Computed values

NiRhLaP2 (P4/nmm), (100) slab, 6.1 Å film / HISS / D(E) averaged from about 0.2 eV below to about 0.2 eV above E_F 0.174 states/eV per atom